DFT results

## gas-phase reaction Bi(OiPr)3 → Bi(OH)(OiPr)2 + propene
ωB97M-V//PBE0-D3(BJ) results
remark: not checked against measurements
ΔH‡ (298 K), one step: 247.9 kJ mol⁻¹
single-step Gibbs free energy barrier at 298 K and 1 bar: 243 kJ mol⁻¹
single-step Gibbs free energy barrier at 500 K and 1 bar: 240 kJ mol⁻¹
single-step Gibbs free energy barrier at 700 K and 1 bar: 236 kJ mol⁻¹

## isolated neutral Al–Cl atom pair, lowest electronic state found, relative to the separate atoms
scalar-relativistic MP2 results
remark: not checked against measurements
interatomic potential at 0.4 Å: 1082.0 eV
interatomic potential at 0.45 Å: 798.6 eV
interatomic potential at 0.5 Å: 588.1 eV
interatomic potential at 0.6 Å: 335.9 eV
interatomic potential at 0.7 Å: 206.1 eV
interatomic potential at 0.8 Å: 134.1 eV

## the reaction SiClN(CH3)2* → SiN(CH3)2* + Cl* on Co/Si-terminated CoSi(100)
r2SCAN+rVV10//rev-vdW-DF2 results
remark: not checked against measurements; the slab's lower magnetic state isn't used
reaction energy for separately adsorbed reactants and products: 0.52 eV

## amorphous phase of In-Ga-Zn-O with 1:1:4 cation stoichiometry, O atom (bonded to 4 Zn; 3.43 Å from the defect) at an O vacancy holding one H (charge +1; as H on metal; the missing O was bonded to 1 Ga and 2 Zn; nearest metals Ga at 1.7 Å, Zn at 1.9 Å, Zn at 2.9 Å, Ga at 3.4 Å and Zn at 3.4 Å)
DFT (r2SCAN) results
remark: such values missed their lab check; a learned potential made the glass
¹⁷O C_Q: -2.25 MHz
asymmetry ηQ of the quadrupole coupling tensor: 0.61

## low-density a-InGaZnO4 (ρ = 5.53 g/cm³), Ga atom (with a share of the trapped electrons; neighbours O at 1.86, 1.87 and 1.89 Å; nearest metal Zn at 2.50 Å; 1.62 Å from the defect) at an O vacancy (charge 0; the missing O was bonded to 2 In, 1 Ga and 1 Zn; nearest metals Zn at 1.5 Å, Ga at 1.6 Å, In at 2.3 Å, In at 2.6 Å and Zn at 3.8 Å)
DFT (r2SCAN) results
remark: a learned potential made the glass
gain ΔNs in sphere-integrated s-state occupation, referenced to the same atom in the defect-free system: 0.05

## clean tungsten (110) surface, tetrakis(ethylmethylamido)hafnium adsorbed on a full inhibitor layer of aniline (bound by aniline → C6H6N* + ½ H2; 2.0 per nm²), 1.48 nm² cell
rev-vdW-DF2//r2SCAN+rVV10 results
remark: not checked against measurements
adsorption energy for molecular (undissociated) adsorption, negative if favourable: -0.98 eV

## amorphous SiO2, reaction Si-O + H2 → Si-H + H-O of one molecule with one Si-O bond, at one 1.65 Å bond picked for a low transition state, with the attacked Si bonded to 4 O, and the leaving O to 2 Si at an angle of 157° to the bond
transition-state theory on r2SCAN+rVV10 results
remark: not checked against measurements; a learned potential made the glass; may be several orders of magnitude too high; no tunnelling or back reaction
common logarithm of the rate constant in s⁻¹ at T = 25 °C, given a molecule neighboring the bond: -20.2
log10 of the reaction rate per bond in s⁻¹ at 25 °C, in equilibrium with the gas at 1 bar: -27.6

## aqueous [Mn(OH)3(H2O)]⁻, distorted tetrahedral, sextet
ωB97M-V/SMD//B3LYP-D4 with no outer waters results
bond order between manganese and coordinated OH⁻ from Wiberg analysis: 0.32
Wiberg bond index for Mn–O(aqua): 0.12

## a free-standing (-101) film of 7 cation layers cut from monoclinic (P21/c) ZrO2, bare
one-shot HSE06 on r2SCAN+rVV10 orbitals and geometries results
remark: not checked against measurements
surface energy per unit area (mean of both faces): 1.35 J/m²
relative energy with the bulk monoclinic (P21/c) phase set to zero: 427.5 meV per cation

## Ir/Ni(111) (single adatom)
transition-state theory on r2SCAN+rVV10 with RPBE's prefactor results
remark: this method missed its lab check on barriers; only a scale, as the barrier is under 3 kT
hop frequency per pathway in the easiest direction at 25 °C: 1.8e+11 s⁻¹
hop frequency per pathway in the easiest direction at 100 °C: 2.9e+11 s⁻¹
hop frequency per pathway in the easiest direction at 250 °C: 5e+11 s⁻¹
hop frequency per pathway in the easiest direction at 400 °C: 6.7e+11 s⁻¹

## gas-phase reaction GaH2(NHMe) → GaH + MeNH2
transition-state theory on ωB97M(2)//PBE0-D3(BJ) results
remark: not checked against measurements
log10 of the high-pressure-limit rate constant in s⁻¹ at 200 °C: -16.0
log10 of the high-pressure-limit rate constant in s⁻¹ at 300 °C: -10.9
log10 of the high-pressure-limit rate constant in s⁻¹ at 400 °C: -7.3

## gaseous Mg(NEtMe)(OH), name: (ethylmethylamido)(hydroxo)magnesium
r2SCAN-D4//ωB97X-D3(BJ) results
remark: not checked against measurements
vertical ionization potential: 7.25 eV
adiabatic ionization energy: 7.02 eV
EA_adiab: 0.48 eV
vertical electron detachment energy of the anion: 1.08 eV

## cyclo[CH(SiH2)CHCHCHCH] adsorbed on Si-terminated Mo5Si3(110)
optB88-vdW//rev-vdW-DF2 results
remark: the same calculation in rev-vdW-DF2 missed its lab check
E_f [SiH4(g)/CH4(g)/H2(g) reference]: 3.94 eV

## TiCl4/Si0.5Ge0.5(100) adsorption system, clean p(2×2) substrate with buckled dimers, coverage 0.82 per nm², intact
r2SCAN+rVV10 results
remark: partly dissociated, with a bond stretched by over 18%; one random arrangement of the alloy; at best metastable, as a reacted form is lower in r2SCAN+rVV10
Bader charge on the adsorbate (net, positive for electron loss): -1.02 e
vacuum-level change caused by the adsorbate: 0.09 eV
unsigned net spin moment of the adsorbate by Hirshfeld population analysis: 1.04 μ_B

## gas-phase reaction TiCl → Ti + Cl
a collision-limit estimate on PBE0-D3(BJ) results
remark: not checked against measurements; a ground state's spin is unsure
common logarithm of an upper bound on the high-pressure-limit rate constant in s⁻¹ at 200 °C: -35.9
common logarithm of an upper bound on the high-pressure-limit rate constant in s⁻¹ at 300 °C: -27.1
common logarithm of an upper bound on the high-pressure-limit rate constant in s⁻¹ at 400 °C: -20.8

## first transition state in the aqueous oxidation of the Ge-S bond of GeH2(OH)-SGeH3 (a cluster model of GeS2) by H2O2, 3 further explicit waters, etchant at 1 mol/L, multistep oxidation; at this point: S-O forms, O-O breaks and 2 H transfers
B3LYP-D4/C-PCM results
Ge–S_LG distance (LG: leaving group): 2.291 Å
magnitude of the imaginary frequency ν‡: 452 1/cm